DFT results

formula; space group; case; theory; result
Co-Ni-Cu compound CoNi3Cu3; Imm2, no. 44; -; OFR2; net magnetic moment μ 0.41 μB/atom
magnesium antimonide Mg5Sb; Cmmm, no. 65; (100) face, 4.4 Å slab; BEEF-vdW; work function Φ 4.05 eV
TiAu2; I4/mmm; (101) surface, 6.3 Å film; PBEsol; γ_surf 2.11 J m-2
Ti-Co-Cu compound TiCo4Cu; F-43m, no. 216; neutral copper vacancy defect (VCu), pure-element reservoirs, 24-atom supercell; SevenNet-l3i5 (machine-learned potential); E_f 1.45 eV